Ba-Mg-Cu compound BaMg2Cu2 (I4/mmm, tetragonal) / PBEsol / electronic density of states near the Fermi level (within about 0.2 eV) 0.555 states/eV per atom / G_Hill 17.72 GPa / modulus of elasticity (Hill average) 46.60 GPa / elastic stiffness c11 58.82 GPa / elastic stiffness c12 32.20 GPa / elastic stiffness c13 32.97 GPa
Mo3Ir (Pm-3n), -1% uniaxial strain along [111] / PET-OMat-S (machine-learned potential) / average volume per atom 15.4 Å³ per atom
hexagonal MoTe2, -1% uniaxial strain along [11-20] / rev-vdW-DF2 / strain energy 0.971 meV atom⁻¹ / uniaxial tensile stress (negative in compression) -1.184 GPa
Nb-W compound NbW3 (Immm, orthorhombic) / r2SCAN (remark: doubtful) / mean Fermi speed 7.983 10⁵ m/s
ordered BeCdSe0.5Te1.5 (Amm2, orthorhombic) / MACE-MPA-0+D3(BJ) (machine-learned potential) / E_f -0.33 eV atom⁻¹
HO2PbV (P4/mmm, tetragonal) / BLYP (remark: not the ground state) / electronic density of states near the Fermi level (within about 0.2 eV) 0.535 states/eV per atom / spin polarization near the Fermi level 82.98 % / max. atomic spin moment ms 1.738 μ_B
La-Zr-Ir compound LaZr2Ir2 (I4/mmm, tetragonal), at 2 GPa / PBEsol / electronic density of states near the Fermi level (within about 0.2 eV) 0.711 states/eV per atom
Ba2CaSe3 (barium calcium selenide) (P-3m1, trigonal) / r2SCAN / harmonic mean of the directional hole effective masses 0.545 m_e
Zr-Pd-Au-Al compound ZrPdAuAl (Imm2, orthorhombic) / HSE06 / calculated energy gap 0.00 eV
BaZnOS (P63mc) / DD-r2SCANH+SOC / calculated minimum direct band gap 4.400 eV
ZnPd2Cu (Fm-3m) / r2SCAN / cell length a 6.001 Å / calculated density 10.51 g/cc / mean nearest-neighbour distance 2.598 Å / minimum distance from Cu to its nearest neighbors 2.598 Å / maximum first-shell bond length around copper 2.598 Å
Ta-Zn compound Ta5Zn (P-62m, hexagonal) / PBEsol / calculated density 15.44 g/cc / mean nearest-neighbour distance 2.882 Å / cell length a 4.997 Å / lattice parameter c 4.824 Å / ⟨dNN⟩ (Ta site, 12-fold coordination) 2.908 Å
ordered Ga0.25Al0.25In0.5Sb (Cm, monoclinic) / r2SCAN / E_f -0.24 eV atom⁻¹
RhAg (Pm-3m) / HSE06 / electronic density of states near the Fermi level (within about 0.2 eV) 0.602 states/eV per atom / spin polarization near the Fermi level -74.71 % / max. atomic spin moment ms 1.236 μ_B
rock-salt GaN (Fm-3m), +3% biaxial strain in the (110) plane / GFN1-xTB (tight binding) / strain energy 11.86 meV atom⁻¹ / mean in-plane normal stress in the tension-positive convention 5.372 GPa
ordered Cs0.5Rb1.5TlInTe2 (Pm, monoclinic) / PBEsol / harmonic mean of the directional hole effective masses 0.734 m_e / G_Hill 5.89 GPa / modulus of elasticity (Hill average) 15.57 GPa / frequency of the highest optical mode at Γ in the computed cell 126.0 cm^-1 / ΔH_mix relative to Cs2TlInTe2 (Pm) and Rb2TlInTe2 (Pm) 0.718 meV atom⁻¹ / Poisson's ratio (Voigt–Reuss–Hill average) 0.322
MnHfN2 (P3m1), on the lattice of ZnHfN2 / SCAN+rVV10 / electronic density of states near the Fermi level (within about 0.2 eV) 0.171 states/eV per atom / mean Fermi speed 1.980 10⁵ m/s / spin polarization near the Fermi level 42.06 % / max. atomic spin moment ms 4.249 μ_B
CoPt2Ni (P2/m), +2.4% biaxial strain in the (001) plane, other dimensions held / LAK / total magnetic moment per atom 0.87 μB per atom
MgTe (magnesium telluride) (R3m, rhombohedral), at 2 GPa / r2SCAN / ΔV/V -4.764 %
V-Cr-Ni compound VCrNi10 (C2/m, monoclinic) / r2SCAN (remark: doubtful) / average volume per atom 10.8 Å³ per atom
TeP2O6F2 (P-3), -0.5% biaxial strain in the (0001) plane / HSE06+D3 / strain perpendicular to the (0001) plane 0.569 %
SrMg2Ti2O7 (Imm2), -2% uniaxial strain along [100] / r2SCAN / total (electronic + ionic) dielectric constant 88.3
La4O4STe (Cmmm, orthorhombic), -0.8% biaxial strain in the (100) plane / HSE06 / calculated energy gap 3.29 eV
corundum-type V2O3 (R-3c) / optB88-vdW / calculated energy gap 0.00 eV [lab value: V2O3 (phase not stated): band gap 0.66 eV (70 K)]
SnSi4C5 (R3m) / LAK / calculated energy gap 1.12 eV
CsVS2 (cesium vanadium sulfide) (C2/c, monoclinic) / PBEsol / longitudinal wave velocity of the polycrystalline aggregate 3.045 km/s / S-wave velocity of the polycrystalline material 1.631 km/s / elastic-constant Debye temperature TD 176.8 K
In3NaP2Se2 (P-4m2, tetragonal) / PBEsol (remark: doubtful) / ε∞ (isotropic average) 7.788 / direction-averaged n(0) 2.791
CaTiN2 (calcium titanium nitride) (I-42d, tetragonal), on the lattice of CaSnN2 / DD-RSH-CAM / calculated minimum direct band gap 4.069 eV
BaPtWO6 (P312) / evGW@r2SCAN / calculated minimum direct band gap 4.025 eV
EuILa2O4 (P4/mmm, tetragonal) / PBEsol / calculated energy gap 0.00 eV
Ni-Al compound Ni2Al (Fd-3m, cubic), on the lattice of Ni2In / HSE06 (remark: doubtful: the run may have ended in a false, metastable or unconverged electronic or spin state; without LO-TO splitting) / highest phonon wavenumber at q = 0 (without LO–TO splitting) 392 cm^-1
Ta3Pd2 (I4/mmm) / r2SCAN+SOC / average volume per atom 16.7 Å³ per atom